Formula; Space group; Theory; Remark; Excess enthalpy over a mechanical mixture of Fm-3m Cs2AgInBr6 and Fm-3m K2AgInBr6 [meV per atom]
CsKAgInBr6; F-43m; DFT-PBE; doubtful: it includes the strain energy of another functional's geometry; 0.742